Calculated properties

Calculations on the (001) surface plane of ThCr2Si2-type Co2LaSi2 with RPBE yield a ΔE_H (RPBE) of -0.29 eV, a ΔE_N (RPBE) of -1.29 eV and a DFT-RPBE ΔΔE_ads(H − N) of 1.00 eV. With the Bethe-Salpeter equation (on r2SCAN's bands), we obtain for TaS2I2 (P-1) an E_b^BSE (lowest singlet exciton) of 0.409 eV, an energy of the first non-dark singlet exciton relative to the lowest singlet of 295 meV and an exciton singlet–triplet splitting of 145.9 meV. With RPBE, we obtain for CrOCl (Pmmn) (compare: mixture) a RPBE equilibrium volume of 19.86 Å3/atom, a formation energy computed using the RPBE functional of -1.521 eV atom⁻¹ and a RPBE max. site moment of 2.46 μ_B. As measured, it has a formation enthalpy of -566.47 kJ/mol (298 K). With HSE06, we obtain for ScRbO2 (R-3m) a calculated smallest direct gap of 5.32 eV.